DFT results

[DD-r2SCANH with spin-orbit coupling] Rb2AgAsCl6 (Fm-3m, cubic): excess of the least direct gap over the band gap by DD-r2SCANH = 1.16 eV
[DD-r2SCANH with spin-orbit coupling] Sr2BiSbO6 (R-3, rhombohedral): excess of the least direct gap over the band gap by DD-r2SCANH = 0.76 eV
[DD-r2SCANH] BeTiO3 (R3c, rhombohedral): excess of the least direct gap over the band gap by DD-r2SCANH = 0.08 eV
[DD-r2SCANH] ordered Na0.5Li0.5N3 (C2/m, monoclinic): excess of the least direct gap over the band gap by DD-r2SCANH = 0.27 eV
[DD-r2SCANH] NaScS2 (R-3m): excess of the least direct gap over the band gap by DD-r2SCANH = 0.94 eV
[DD-r2SCANH with spin-orbit coupling] CaGa2GeO6 (P21/c, monoclinic): excess of the least direct gap over the band gap by DD-r2SCANH = 0.00 eV
[DD-r2SCANH with spin-orbit coupling] RbHg(CO3)F (P-6m2, hexagonal): excess of the least direct gap over the band gap by DD-r2SCANH = 0.29 eV
[DD-r2SCANH with spin-orbit coupling] Be2Al2Te5 (Imm2, orthorhombic): excess of the least direct gap over the band gap by DD-r2SCANH = 0.15 eV
[DD-r2SCANH with spin-orbit coupling] Rb2HfI6 (P4/mnc, tetragonal): excess of the least direct gap over the band gap by DD-r2SCANH = 0.00 eV
[DD-r2SCANH with spin-orbit coupling] Pb5Bi2O4F8 (I4/mmm, tetragonal): excess of the least direct gap over the band gap by DD-r2SCANH = 0.11 eV
[DD-r2SCANH with spin-orbit coupling] tetragonal PbTiO3 (P4mm): excess of the least direct gap over the band gap by DD-r2SCANH = 0.65 eV
[DD-r2SCANH with spin-orbit coupling] ReO3-type UO3: excess of the least direct gap over the band gap by DD-r2SCANH = 0.63 eV
[DD-r2SCANH with spin-orbit coupling] Cd5(BO3)3F (Cm, monoclinic): excess of the least direct gap over the band gap by DD-r2SCANH = 0.07 eV
[DD-r2SCANH with spin-orbit coupling] RhPS (P213, cubic): excess of the least direct gap over the band gap by DD-r2SCANH = 0.25 eV
[DD-r2SCANH with spin-orbit coupling] NaCu2NbS4 (Ama2, orthorhombic): excess of the least direct gap over the band gap by DD-r2SCANH = 0.05 eV
[DD-r2SCANH with spin-orbit coupling] Bi3TeBr7 (P3m1, trigonal): excess of the least direct gap over the band gap by DD-r2SCANH = 0.28 eV
[DD-r2SCANH with spin-orbit coupling] NaNbSiO5 (Cc, monoclinic): excess of the least direct gap over the band gap by DD-r2SCANH = 0.00 eV
[DD-r2SCANH with spin-orbit coupling] CsAu2PS4 (I222, orthorhombic): excess of the least direct gap over the band gap by DD-r2SCANH = 0.08 eV
[DD-r2SCANH with spin-orbit coupling] CsBiO2 (C2/c, monoclinic): excess of the least direct gap over the band gap by DD-r2SCANH = 0.00 eV
[DD-r2SCANH with spin-orbit coupling] LaTiTaO6 (P312, trigonal): excess of the least direct gap over the band gap by DD-r2SCANH = 0.17 eV
[DD-r2SCANH with spin-orbit coupling] LuTiNbO6 (P3, trigonal): excess of the least direct gap over the band gap by DD-r2SCANH = 0.05 eV
[DD-r2SCANH with spin-orbit coupling] CdZr(BO3)2 (R-3, rhombohedral): excess of the least direct gap over the band gap by DD-r2SCANH = 0.34 eV
[DD-r2SCANH with spin-orbit coupling] AgPb2InS4 (C2/m, monoclinic): excess of the least direct gap over the band gap by DD-r2SCANH = 0.42 eV
[DD-r2SCANH with spin-orbit coupling] RbBr3 (R-3m): excess of the least direct gap over the band gap by DD-r2SCANH = 0.29 eV